Crystal, Space group, Case, Method, Remark, Result
4H-silicon carbide, -, "Au dopant on a Si site, 4H polytype, charge +1, spin 1, on the hexagonal site of Si, about Cs symmetry, nucleus: Si with 4 C at 1.86 to 1.89 Å, 3.78 Å from the atom with the most spin, mean of 2 alike", HSE, the ground state is unsure, local spin population from Voronoi analysis 0.011 electrons; s-projected spin magnetization within the atom's PAW sphere -0.002 electrons; l = 1 component of the spin population in the atom's PAW sphere -0.005 electrons; d-orbital spin population in the atom's PAW sphere 0.009 electrons
cadmium selenide, "P6₃mc, no. 186", "wurtzite, uniaxial tension along [0001], all other stress components relaxed", r²SCAN, -, ρv² of the slowest elastic wave at 15% elongation 6.9 GPa
adsorbed CN on Al/Cu-terminated θ-CuAl₂(101), -, lateral cell area: 1.41 nm², rev-vdW-DF2, not checked against measurements, "mean formation energy per adsorbate at 0.7 per nm², referenced to CH₄(g), NH₃(g) and H₂(g) 2.38 eV"
amorphous phase of AlN, -, "reaction Al-N + CH3OH → Al-OCH3 + H-N of one molecule with one Al-N bond, arithmetic mean across 3 typical bonds", r2SCAN+rVV10, this method missed its lab check on reaction energies; a learned potential made the glass; the search is unsure in glasses with a metal; many such bonds gave no path; at some sites the attacked bond doesn't fully break, "ΔE_rxn (vs. free molecule + empty glass, negative = favourable) 4.61 eV"
"cubic SiC (3C, F-43m) with 3.12% of the carbon atoms replaced by thallium (1.5×10²¹ cm⁻³)", -, "periodically repeated neutral dopants, lattice constants fixed at the undoped r2SCAN values, no SOC", TASK on r2SCAN geometries, not checked against measurements, "calculated mean energy of the second-lowest majority-spin in-gap impurity band relative to the VBM 1.81 eV; calculated bottom of the second-lowest in-gap impurity band in the majority-spin channel, referenced to the valence band maximum 1.67 eV; calculated top of the second-lowest majority-spin impurity band in the band gap, measured from the valence-band maximum 2.06 eV; filling fraction of the second-lowest in-gap impurity band in the majority-spin channel 100 %; Tl site projection of the second-lowest spin-majority in-gap defect band 31 %; contribution from atoms neighbouring the Tl impurity to the second-lowest-lying majority-spin defect band in the gap 23 %"
subsurface interstitial N under the ferromagnetic Ni(111) surface, -, "2.1 N atoms/nm², most stable site 2.15 to 4.3 Å deep", r2SCAN+rVV10 on rescaled rev-vdW-DF2 geometries, the same calculation in rev-vdW-DF2 missed its lab check on pure metals, reaction energy ΔE for NH₃(g) → absorbed N + 3/2 H₂(g) (ΔE < 0 exothermic) 1.88 eV; ΔE relative to on-surface N 1.08 eV
MoCl5 adsorbed on amorphous Al2O3 with 7.2 F per nm², -, "coverage 0.90 per nm², reacted: split into MoCl4 (on Al and O) and Cl (on Al), 1 Mo-Cl bond opened", r2SCAN+rVV10, "not checked against measurements; one small patch, and a learned potential made the glass; the surface is metastable, as it has a lower form; other products may be lower", "reactive chemisorption energy, gas-phase reference (negative = exothermic) -1.73 eV"
hexagonal lanthana, "P3̄m1, no. 164", "complex of a F dopant on an O site and a Ge dopant on a La site, charge +1, spin 1/2, on the O site with 6 La at a mean 2.73 Å, about Cs symmetry, nucleus: La with 7 O at 2.36 to 2.78 Å, 3.92 Å from the atom with the most spin, mean of 2 alike", HSE, this charge is never the stable one; the isotropic part lacks core polarization, isotropic hyperfine constant a_iso of ¹³⁹La 9.32 MHz; lanthanum-139 axial hyperfine parameter b (with A∥ = a + 2b) 1.33 MHz
Al replacing Ga near the interface between pseudomorphic Al₀.₂₅Ga₀.₇₅N and the GaN(0001) substrate, -, "1.6-Å depth in GaN relative to interface 2, (0001̄) (N-polar) GaN face adjoining Al₀.₂₅Ga₀.₇₅N, bonded to 4 N atoms", TASK, one site in one model; shallow levels aren't counted, thermodynamically stable charge state for all Fermi levels in the GaN gap 0.00 e
CH₃OH* + O* → CH₃O* + OH* over Ru(101̄5) at an O precoverage of 8.9 per nm², -, lateral cell area: 1.35 nm², rev-vdW-DF2, "not checked against measurements; the layer rearranges into a higher form than its reference, and a lower one may exist; the search may have missed a lower arrangement of the layer", ΔE of reaction with adsorbates at infinite separation -0.32 eV
"layered hexagonal (held flat) AlN with Mg on 12.5% of the cation sites and Zr on 12.5% of the cation sites, with the dopants filling adjacent basal planes in turn", -, "stress-free, Al36Mg6Zr6N48 cell", r2SCAN+rVV10, not checked against measurements, energy above the wurtzite phase 169.1 meV per formula unit
Si dangling bond (backed by three Si) with added H near the interface of SiO2 on Si0.75Ge0.25(001) strained to Si, -, at a depth of 0.8 Å in the Si₀.₇₅Ge₀.₂₅ from interface 2, HSE, one site in one model; a lower structure may be missing; this method missed its lab check, passivation energy ΔE_pass w.r.t. molecular H₂ at E_F − E_VBM = E_g/2 in Si₀.₇₅Ge₀.₂₅ (< 0 if exothermic) -1.09 eV
gallium(III) arsenide, -, "complex of a N dopant on an As site and a H interstitial, μ_tot(q = 0) = 1 μB, μ_tot(q = -1) = 0 μB, q = 0 in a metastable atomic configuration", HSE, such values missed their lab check, "Franck–Condon energy E_FC in final charge state -1, from the ground-state geometry of initial charge state 0 0.75 eV"
amorphous In-Ga-O with In:Ga = 1:1, -, "Ga atom (bonded to 5 O and 1 H; to 5 O without the defect; 1.73 Å from the defect) at interstitial H (charge -1; as H on metal; nearest metals Ga at 1.5 Å, Ga at 1.7 Å, Ga at 2.9 Å, In at 3.0 Å and In at 3.3 Å)", LAK on r2SCAN geometries, such values missed their lab check; a learned potential made the glass; usually not the lowest form at this charge, ⁷¹Ga quadrupolar coupling constant C_Q -9.8 MHz
one B atom on free-standing pristine monolayer 1H-WSe2, -, where it lands, r2SCAN+rVV10, bonds of the sheet break open, distance from the midplane of the sheet 1.88 Å; QTAIM charge of B 0.53 e; local magnetic moment of B (PAW sphere) 0.01 μ_B; minimum interatomic distance d_min between guest boron and the sheet's selenium 1.96 Å; minimum interatomic distance d_min between guest boron and the sheet's tungsten 2.12 Å; maximum displacement of the membrane atoms 0.40 Å
gaseous Ti(C13H21)2H (C13H21 has SMILES Cc1c(C)c(C)[c-](C(C)(C)C)c1C), -, "from the crystal with space group P-1, 4 formula units per primitive cell, an ordered model of a disordered crystal", r2SCAN on an unrelaxed geometry taken from a crystal, -, energy of S = 3/2 above S = 1/2 244 kJ mol⁻¹